PBEsol + Boltzmann transport with electron-phonon scattering gives δ-AuSn (remark: the same calculation in r2SCAN missed its lab check) an electron-phonon resistivity at 295 K along [100] of 9.65 μΩ-cm, an electron-phonon resistivity at 295 K along [001] of 13.5 μΩ-cm, an electron-phonon resistivity ρ$_{e}$-ph at 295 K (inverse of the orientationally averaged conductivity) of 10.7 μΩ-cm and an electron mean free path λ at 295 K, from the ρλ product and the phonon-limited resistivity of 10.2 nm.
PBEsol + Boltzmann transport with electron-phonon scattering gives hcp Re (remark: the lattice has imaginary phonons at 295 K in one or more functionals) an electron-phonon resistivity at 295 K along [100] of 13.9 μΩ-cm, an electron-phonon resistivity at 295 K along [001] of 9.74 μΩ-cm, an electron-phonon resistivity ρ$_{e}$-ph at 295 K (inverse of the orientationally averaged conductivity) of 12.2 μΩ-cm and an electron mean free path λ at 295 K, from the ρλ product and the phonon-limited resistivity of 4.80 nm.
PBEsol + Boltzmann transport with electron-phonon scattering gives Cu3Au-type PdCu$_{3}$ (remark: the same calculation in r2SCAN missed its lab check) a phonon contribution to the electrical resistivity at 295 K of 2.64 μΩ-cm and an electron mean free path λ at 295 K, from the ρλ product and the phonon-limited resistivity of 30.5 nm.
RPBE + Boltzmann transport with electron-phonon scattering predicts that fluorite-type ScH$_{2}$ (#225) (remark: the same calculation in r2SCAN missed its lab check) has a phonon contribution to the electrical resistivity at 295 K of 13.4 μΩ-cm and an electron mean free path λ at 295 K, from the ρλ product and the phonon-limited resistivity of 9.65 nm.
r2SCAN + Boltzmann transport with electron-phonon scattering predicts that TaH$_{2}$ (#225) (remark: this method missed its lab check) has a phonon contribution to the electrical resistivity at 295 K of 21.1 μΩ-cm and an electron mean free path λ at 295 K, from the ρλ product and the phonon-limited resistivity of 3.48 nm.
RPBE + Boltzmann transport with electron-phonon scattering gives 4H-Ag an electron-phonon resistivity at 295 K along [100] of 2.36 μΩ-cm, an electron-phonon resistivity at 295 K along [001] of 2.31 μΩ-cm, an electron-phonon resistivity ρ$_{e}$-ph at 295 K (inverse of the orientationally averaged conductivity) of 2.35 μΩ-cm and an electron mean free path λ at 295 K, from the ρλ product and the phonon-limited resistivity of 38.2 nm.
r2SCAN + Boltzmann transport with electron-phonon scattering gives LuCoC$_{2}$ (#38) (lattice parameters a < b < c) (remark: this method missed its lab check) an electron-phonon resistivity at 295 K along [100] of 26.6 μΩ-cm, an electrical resistivity due to phonon scattering at 295 K, current along b of 75.6 μΩ-cm, an electron-phonon resistivity at 295 K along [001] of 51.3 μΩ-cm, an electron-phonon resistivity ρ$_{e}$-ph at 295 K (inverse of the orientationally averaged conductivity) of 42.7 μΩ-cm and an electron mean free path λ at 295 K, from the ρλ product and the phonon-limited resistivity of 4.85 nm.
RPBE + Boltzmann transport gives L21 Ni$_{2}$ZrAl (remark: the same calculation in r2SCAN missed its lab check; the lattice has imaginary phonons at 295 K in one or more functionals; the mean free path is too short for Boltzmann transport to be reliable) a phonon contribution to the electrical resistivity at 295 K of 59.3 μΩ-cm, a phonon contribution to the electrical resistivity at 373 K of 74.4 μΩ-cm and a phonon contribution to the electrical resistivity at 673 K of 124 μΩ-cm.
r2SCAN+SOC + Boltzmann transport predicts that half-Heusler MgAuSn (#216) (remark: the same calculation in r2SCAN missed its lab check) has a phonon contribution to the electrical resistivity at 295 K of 8.48 μΩ-cm, a phonon contribution to the electrical resistivity at 373 K of 10.9 μΩ-cm and a phonon contribution to the electrical resistivity at 673 K of 19.8 μΩ-cm.
PBEsol + Boltzmann transport with electron-phonon scattering predicts that CrB-type SrGe (axis convention c < a < b) (remark: the same calculation in r2SCAN missed its lab check) has an electron-phonon resistivity at 295 K along [100] of 39.0 μΩ-cm, an electrical resistivity due to phonon scattering at 295 K, current along b of 82.9 μΩ-cm, an electron-phonon resistivity at 295 K along [001] of 21.3 μΩ-cm, an electron-phonon resistivity ρ$_{e}$-ph at 295 K (inverse of the orientationally averaged conductivity) of 35.5 μΩ-cm and an electron mean free path λ at 295 K, from the ρλ product and the phonon-limited resistivity of 8.86 nm.
r2SCAN + Boltzmann transport with electron-phonon scattering predicts that Ta$_{2}$Si (#140) (remark: this method missed its lab check) has an electron-phonon resistivity at 295 K along [100] of 42.8 μΩ-cm, an electron-phonon resistivity at 295 K along [001] of 27.9 μΩ-cm, an electron-phonon resistivity ρ$_{e}$-ph at 295 K (inverse of the orientationally averaged conductivity) of 36.4 μΩ-cm and an electron mean free path λ at 295 K, from the ρλ product and the phonon-limited resistivity of 4.50 nm.
PBEsol + Boltzmann transport gives NbRh$_{3}$ (#194) (remark: the same calculation in r2SCAN missed its lab check) an electron-phonon resistivity at 295 K along [100] of 10.2 μΩ-cm, an electron-phonon resistivity at 295 K along [001] of 9.18 μΩ-cm and a directionally averaged electron-phonon resistivity at 295 K of 9.85 μΩ-cm.
RPBE + Boltzmann transport with electron-phonon scattering predicts that Cu3Au-type LiAu$_{3}$ (remark: the same calculation in r2SCAN missed its lab check; may not be converged) has a phonon contribution to the electrical resistivity at 295 K of 8.57 μΩ-cm and an electron mean free path λ at 295 K, from the ρλ product and the phonon-limited resistivity of 13.9 nm.
r2SCAN + Boltzmann transport with electron-phonon scattering predicts that CsCl-type CaCd (remark: this method missed its lab check) has a phonon contribution to the electrical resistivity at 295 K of 10.6 μΩ-cm and an electron mean free path λ at 295 K, from the ρλ product and the phonon-limited resistivity of 9.96 nm.
RPBE + Boltzmann transport gives CaNiN (#131) (remark: the same calculation in r2SCAN missed its lab check) an electron-phonon resistivity at 295 K along [100] of 2.96 μΩ-cm, an electron-phonon resistivity at 295 K along [001] of 132 μΩ-cm and a directionally averaged electron-phonon resistivity at 295 K of 4.40 μΩ-cm.
RPBE + Boltzmann transport predicts that fluorite-type AuGa$_{2}$ (remark: the same calculation in r2SCAN missed its lab check) has a phonon contribution to the electrical resistivity at 295 K of 11.8 μΩ-cm, a phonon contribution to the electrical resistivity at 373 K of 15.0 μΩ-cm and a phonon contribution to the electrical resistivity at 673 K of 27.3 μΩ-cm.